DFT results

Calculations on Hg2Zn4TeSSe4 [C2] with HISS yield a computed E_gap of 1.71 eV.
With HISS, we obtain for RbLiZnS2 [C2/c] (+1.5% biaxial strain in the (100) plane) a computed E_gap of 4.20 eV.
Calculations on ordered Mg0.4Zn0.6S0.6Te0.4 [R3m] (keeping the Cd2Zn3S3Te2 lattice) with HSE yield a computed E_gap of 1.19 eV.
Calculations on In3AlN4 [P-43m] (+1% biaxial strain in the (001) plane) with r²SCAN yield a computed E_gap of 0.81 eV.